{"formula": "(100) murdochite-type MnNi6O8 surface", "xc": "the study of adsorption in HSE06 (starting from r2SCAN's structures)", "adsorption energy E_ads of H2O calculated with the HSE06 hybrid functional [eV]": -0.46}
{"formula": "barium hypomanganate (Ba3Mn2O8)", "sg": "R-3m, No. 166", "case": "(0001) surface plane", "xc": "the study of adsorption in HSE06 (starting from r2SCAN's structures)", "adsorption energy E_ads of H2O calculated with the HSE06 hybrid functional [eV]": -0.73, "adsorption energy E_ads of NH3 calculated with the HSE06 hybrid functional [eV]": -0.49, "H2O adsorption energy minus NH3 adsorption energy with the HSE06 hybrid functional [eV]": -0.24}
{"formula": "(010) M-type lutetium orthotantalate surface", "xc": "the study of adsorption in HSE06 (starting from r2SCAN's structures)", "adsorption energy E_ads of H2O calculated with the HSE06 hybrid functional [eV]": -0.83}